DFT results

r2SCAN+D3(BJ) run on beta-ZnP2, B dopant on a P site (B_P) (site 4 of 4), on 1 of 16 sublattice sites finished: substitution energy = 2.5 eV
DFT (r2SCAN) run on BaMgAu2Zn, (100) film, about 9 Å thick finished: density of states within about 0.2 eV of the Fermi level = 0.497 states/eV per atom
DFT (r2SCAN) run on orthorhombic MgCaSb2(100) surface [Pmmn], film 4.4 angstroms in thickness finished: surface energy = 0.5 J/m²
DFT-LDA run on bixbyite Sc2O3, Sn dopant on a Sc site (Sn_Sc) (site 2 of 2), on 1 of 16 sublattice sites finished: net spin moment of the cell = 0.970 μB, largest spin moment on one atom = 0.317 μB
WC run on Pt2Zn3Sn2 [P63/mmc], neutral Zn interstitial, 42-atom cell finished: density of states within about 0.4 eV of the Fermi level = 0.255 states/eV per atom
PBEsol+DMFT run on rhombohedral Ti2PSe2 [R-3m], nanosheet, number of layers: 1 finished: calculated band gap = 0.0 eV
hybrid DFT (HSE06) run on orthorhombic Zn2Cd2SSe3 [Amm2], Al dopant on a Cd site (Al_Cd), on 1 of 8 sublattice sites (remark: doubtful: it includes the strain energy of another functional's geometry) finished: substitution energy = 0.7 eV
mBEEF run on monoclinic In2Cu2S3Te [C2], Cd dopant on a Cu site (Cd_Cu), on 1 of 8 sublattice sites (remark: doubtful: it includes the strain energy of another functional's geometry) finished: substitution energy = 0.4 eV